Simulation summary

compound  symmetry  case  method  remark  result  observed
InOsBa2O6  Fm-3m  neutral Va(O), 40-atom simulation cell  HSE06 hybrid DFT  not the ground state; doubtful  calculated maximum bandgap in the neighbourhood of the Fermi energy 1.242 eV; calculated HOMO-LUMO gap 1.242 eV; cell spin magnetic moment 8 Bohr magnetons; largest atomic spin magnetic moment 2.155 Bohr magnetons  -
RhNb2  I4/mcm  (1 0 1) facet, 10.0 Å slab  HSE06 hybrid DFT  -  near-Fermi-level density of states (DOS, window half-width ≈ 0.2 eV) 0.793 states/eV per atom  -
Mo3Nb2  R-3m  (10-11) facet, 11.2 Å slab  GGA-PBEsol  -  WF 3.52 eV  -
AlZnAg2Y4  R-3m  -  rev-vdW-DF2  doubtful: it includes the strain energy of another functional's geometry  formation energy -0.38 eV per atom  -
Al2GaAuLa  -  thin (100)-oriented layer, approximately 9 Å in thickness, {100}-oriented in the parent tetragonal frame, indium in place of the outermost aluminum  HSE06 hybrid DFT  -  near-Fermi-level density of states (DOS, window half-width ≈ 0.2 eV) 0.388 states/eV per atom  -
manganese monogermanide (MnGe)  P6/mmm  (10-10) facet, 15.9 Å slab  SevenNet-l3i5 (machine-learned potential)  -  E_surf 1.11 J/m2  -
PtIn2  Fm-3m  -  r2SCAN+rVV10  -  near-Fermi-level density of states (DOS, window half-width ≈ 0.4 eV) 0.363 states/eV per atom  -
In5Bi  R32  neutral O interstitial, 24-atom cell  r2SCAN meta-GGA  doubtful: the cells may differ in a second way, such as a distortion that only some of them made, so their differences needn't come from the stated change  near-Fermi-level density of states (DOS, window half-width ≈ 0.4 eV) 0.436 states/eV per atom  -
RhNb4Ti4  I4/mmm  (1 1 0) facet, 13.6 Å slab  SG4  doubtful: it includes the strain energy of another functional's geometry  E_surf 2.37 J/m2  -
Pt4Ca3Si2  C2/m  (0 1 0) facet, 4.2 Å slab  rMS-RPBEl  -  near-Fermi-level density of states (DOS, window half-width ≈ 0.2 eV) 0.461 states/eV per atom  -
HfSe3  P21/m  -  rev-vdW-DF2  -  calculated maximum bandgap in the neighbourhood of the Fermi energy 0.290 eV; calculated HOMO-LUMO gap 0.290 eV  optical gap = 1.02 eV (ZrSe3 type, diffuse reflectance spectroscopy)
AgBaSbSe3  P21/m  -  HSE06 hybrid DFT  -  formation energy -0.91 eV per atom  -
CsInF3  R-3  Cl substituting for F, 1 in 18  HSE06 hybrid DFT  -  calculated maximum bandgap in the neighbourhood of the Fermi energy 3.897 eV; calculated HOMO-LUMO gap 3.897 eV  -
Ta3CSe3  R-3  two-dimensional (2D) nanosheet, 1 ML  rVV10  -  energy of cleavage 0.50 J/m2  -
PdBa2PH  P21/m  -  HSE06 hybrid DFT  -  calculated electronic band gap 0.84 eV  -
rock-salt zirconium carbide  -  -  rMS-RPBEl  -  near-Fermi-level density of states (DOS, window half-width ≈ 0.4 eV) 0.148 states/eV per atom  -
NiHfGe  Pnma  -  r2SCAN meta-GGA  -  near-Fermi-level density of states (DOS, window half-width ≈ 0.4 eV) 0.351 states/eV per atom  -
PtSrGe  P213  -  MS1  -  calculated electronic band gap 0.00 eV  -
Ga2In5As7  Cm  Ge(Ga) (site 1 of 2), sublattice concentration 1/6  DFT-LDA  doubtful: it includes the strain energy of another functional's geometry  substitution energy E_sub 0.94 eV  -
Mo2W2Ta3  P-1  (0 1 0) facet, 11.9 Å slab  EAM (force field)  doubtful: a label or description may not fit the structure that was computed  E_surf 2.68 J/m2  -
KTl2TaSe4  I-42m  Cd substituting for Tl, 25% Cd  HSE06 hybrid DFT  doubtful: a hybrid seldom loses a moment, so this one has probably kept a false state from its start  calculated maximum bandgap in the neighbourhood of the Fermi energy 1.160 eV; calculated HOMO-LUMO gap 0.000 eV; cell spin magnetic moment 0.000 Bohr magnetons; largest atomic spin magnetic moment 0.000 Bohr magnetons  -
Zn2SeTe  Cm  (010) surface, 6.2 Å film  HISS  -  E_vac − E_VBM 6.26 eV  -
Pt8Ti  -  thin (100)-oriented layer, approximately 8 Å thick, with Pd on the outermost Pt sites  LDA+SOC  -  near-Fermi-level density of states (DOS, window half-width ≈ 0.2 eV) 1.097 states/eV per atom  -
BiInMg2  Pmmn  -  DFT-LDA  -  calculated electronic band gap 0.00 eV  -